According to DFT-PBEsol, Si on O's site in beta-Ga2O3 (C2/m) (threefold (two tetrahedral Ga neighbors) O site, neutral, Si relaxed off the site) has an on-site force constant of Si (softest direction) of 18.7 eV/Å², an on-site force constant of Si (intermediate direction) of 20.4 eV/Å² and an on-site force constant of Si (stiffest direction) of 24.5 eV/Å².